a free-standing (001) film of 6 cation layers cut from polar orthorhombic (Pca21) HfO2, polar axis c, 1×2 cell, with 2 × (OH⁻ added on the positive face and H⁺ added on the negative face), doped with 2 La for Hf and 1 O vacancy per 52 Å² cell, dopants in the outermost cation layer at the polarization's negative face / LDA on r2SCAN+rVV10 geometries (remark: the same calculation in r2SCAN+rVV10 missed its lab check; includes a lasting rearrangement of the host; the doped film is only metastable with the dopants in the middle) / segregation energy from the film's middle (negative if favorable): -0.894 eV per La
fragmentation of a free Al(CF3) molecule into Al⁺ + CF3⁻ by inelastic electron scattering / ωB97M-V//ωB97X-D3(BJ) (remark: not checked against measurements) / thermochemical threshold energy at 0 K: 7.03 eV
an isolated pair of neutral As and I atoms, lowest electronic state found, relative to the separate atoms / scalar-relativistic Hartree-Fock (remark: not checked against measurements) / interaction energy (2.2 Å apart): -0.028 eV / interaction energy (2.4 Å apart): -0.846 eV
inward B diffusion at stepped Mo(321), 1.8 B atoms/nm², from its most stable site on the surface to that up to 2.15 Å deep / rev-vdW-DF2 (remark: not checked against measurements) / overall barrier (without zero-point energy): 2.12 eV / zero-point correction to the barrier: 0.01 eV / rate prefactor (300 °C): 4.5e+12 s⁻¹